Calculated properties

Calculations on a sheet of SnLaSbTe4 with revTPSS (remark: doubtful) yield an ionization potential (IP) of 6.14 eV.
Calculations on an ultrathin sheet of CrCl₃ (chromic chloride) (at the lattice parameters of CrBr₃) with LDA yield an ionization potential (IP) of 6.65 eV.
Calculations on an ultrathin sheet of Ge₂SSe with SCAN yield an ionization potential (IP) of 4.43 eV.
Calculations on an ultrathin sheet of Bi₄Se₃Te₃ (at the lattice parameters of Bi₄S₃Te₃) with PBE+D4 yield an ionization potential (IP) of 5.59 eV.
Calculations on an ultrathin sheet of As₂O₃ (arsenious oxide) with HSE06 yield an ionization potential (IP) of 7.00 eV.
With PBE0@PBE, we obtain for a sheet of ZnGeI6 an ionization potential (IP) of 7.17 eV.
With LDA, we obtain for a sheet of Mo2S3Se (+2.4% biaxial strain in its plane) (remark: doubtful) an ionization potential (IP) of 6.02 eV.
Calculations on an ultrathin sheet of ScSbSeTe₂ with WC (remark: doubtful) yield an ionization potential (IP) of 5.79 eV.
Calculations on an ultrathin sheet of HfPtS₄ with rSCAN yield an ionization potential (IP) of 6.51 eV.
Calculations on a sheet of W2MoSe6 (on the lattice of W2MoS6) with LDA yield an ionization potential (IP) of 5.30 eV.
With WC, we obtain for an ultrathin sheet of Sn₂NBr (+1.6% in-plane uniaxial strain perpendicular to the shortest lattice vector) an ionization potential (IP) of 5.59 eV.
Calculations on an ultrathin sheet of GeSb₂S₂Te₂ (biaxially strained in plane by -0.8%) with HSE06@PBE (remark: doubtful) yield an ionization potential (IP) of 6.54 eV.
Calculations on an ultrathin sheet of MgAl₂S₄ (magnesium thioaluminate) with PBE+D3 yield an ionization potential (IP) of 5.37 eV.
Calculations on an ultrathin sheet of MnBi₂Se₄ with r²SCAN yield an ionization potential (IP) of 5.54 eV.
Calculations on a sheet of NiO8Cl2 (+0.5% biaxial strain in its plane) with RPBE+U yield an ionization potential (IP) of 8.77 eV.
Calculations on an ultrathin sheet of CdZnF₄ (uniaxial ε = +3.6% along the shortest lattice translation) with PBE+SOC yield an ionization potential (IP) of 8.60 eV.
Calculations on an ultrathin sheet of InTe (indium(II) telluride) with PBE yield an ionization potential (IP) of 5.41 eV.
With PBEsol, we obtain for an ultrathin sheet of ZrSn₃S₈ an ionization potential (IP) of 6.57 eV.
Calculations on an ultrathin sheet of HfSO₄ with revPBE yield an ionization potential (IP) of 4.81 eV.
With HSE06@PBE, we obtain for an ultrathin sheet of InS (indium(II) sulfide) an ionization potential (IP) of 6.91 eV.
Calculations on an ultrathin sheet of PbPtSe₄ (at the lattice parameters of SnPtSe₄) with r²SCAN yield an ionization potential (IP) of 5.53 eV.
With PBE0@PBE, we obtain for an ultrathin sheet of Al₂SeS an ionization potential (IP) of 6.11 eV.
Calculations on an ultrathin sheet of ZnCl₂ (zinc(II) chloride) (biaxially strained in plane by +2%) with HSE06@PBE yield an ionization potential (IP) of 9.03 eV.
With PBEsol, we obtain for an ultrathin sheet of Sb₄Se₃Te₃ (biaxially strained in plane by -3%) an ionization potential (IP) of 4.83 eV.